Simulation summary

W7Si (Fmmm)
functional: r2SCAN
theoretical density: 17.61 g/cm3
mean nearest-neighbour distance: 2.706 Å
lattice constant a: 6.296 Å
length of lattice vector b: 6.297 Å
c lattice constant: 12.51 Å
W-site bond length averaged over the 8 nearest neighbours: 2.720 Å

ordered InAs₀.₂₅Sb₀.₇₅ (#7)
functional: PET-OMat-S (machine-learned potential)
formation energy from the elements: -0.13 eV/atom

ordered Zn₀.₅Cd₀.₅Se₂ (#14), [001]–[010] shear strain: +6.75%
functional: CHGNet 0.3.0+D3(BJ) (machine-learned potential)
strain energy E_s: 1.769 meV per atom
tangential stress: 0.327 GPa

Hf4CrCN4 (I4mm)
functional: MS0
formation energy from the elements: -1.42 eV/atom

RuPd2NiSi4 (Pm), +1% uniaxial strain along [010]
functional: r2SCAN
lattice constant a: 5.552 Å
length of lattice vector b: 3.180 Å
c lattice constant: 6.228 Å
theoretical density: 7.324 g/cm3
mean nearest-neighbour distance: 2.381 Å
distance from ruthenium to the closest atom in its first coordination shell: 2.427 Å

Nb₃Al (#123)
functional: MS2
remark: doubtful
⟨v_F⟩: 3.387 10⁵ m/s

Pb2CdNSb (P4/mmm)
functional: PET-OMat-S (machine-learned potential)
volume: 24.6 Å³/atom

NbPtAg₃Pd (#12)
functional: r2SCAN
volume: 16.4 Å³/atom